Calculated properties

* D03 TbMg₃: DFT-r2SCAN bare intraband plasma frequency ħω_p 4.68 eV, lowest plasmon energy 11.42 eV, LSPR quality factor −ε′/ε″ (λ = 633 nm) 0.07, αs (opaque sample) 39 %, fraction of daylight transmitted by a 10-nm-thick film 24 %, interband ε2 averaged over 800–2500 nm 27
* Heusler Ru₂HfAl: DFT-r2SCAN bare intraband plasma frequency ħω_p 4.74 eV, lowest plasmon energy 19.02 eV, αs (opaque sample) 49 %, fraction of daylight transmitted by a 10-nm-thick film 23 %, interband ε2 averaged over 800–2500 nm 16